Compound	Space group	Theory	States at the Fermi level [per eV per atom]
LaCu	Pnma, No. 62	r²SCAN	0.60
Ni2PdZn8	Cmmm, No. 65	r²SCAN	0.36
Zr2FeGa3	P63/mmc, No. 194	r²SCAN	0.50
Ag3Ga2Al	Pmmn, No. 59	r²SCAN	0.25